| crystal | symmetry | system | method | result |
|---|---|---|---|---|
| HfMo2Se4Te2 | #8 | - | HISS | theoretical band-gap energy 0.00 eV |
| GaScIn2N4 | #119 | - | r2SCAN | mean atomic volume 11.7 A^3/atom |
| Ba6MgAu | I4/mmm | - | r2SCAN+SOC | mean atomic volume 50.2 A^3/atom |
| eta-AuSn4 | Ccce | - | revTPSS | density of electronic states g(E) within roughly 0.2 eV on either side of the Fermi level 0.447 states/eV per atom |
| WMn2AlB4 | #47 | - | LDA | magnetization M 0.24 μB/atom |
| Tl3NaS2 | #115 | - | PET-OMat-S (machine-learned potential) | formation energy -0.43 eV atom⁻¹ |
| Hf2NbSe3Te3 | #156 | - | TM | density of electronic states g(E) within roughly 0.2 eV on either side of the Fermi level 0.440 states/eV per atom |
| CoPt2Ni8 | #12 | -0.5% biaxial strain in the (010) plane | HSE06 | density of electronic states g(E) within roughly 0.4 eV on either side of the Fermi level 0.357 states/eV per atom; spin polarization ratio near the Fermi energy -38.96 %; largest atomic spin magnetic moment 2.162 μB |